Computed values

[LAK on r2SCAN geometries] InGaZnO4 with an amorphous structure, Zn atom (bonded to 4 O; 3.66 Å from the defect) (the higher in coupling of 2 such) at interstitial H (charge -1; as H on metal; nearest metals Ga at 1.6 Å, Ga at 2.1 Å, Zn at 3.3 Å, In at 3.3 Å and Ga at 3.3 Å) (remark: such values missed their lab check; a learned potential made the glass; usually not the lowest form at this charge): quadrupole coupling C_Q of ⁶⁷Zn = 26.1 MHz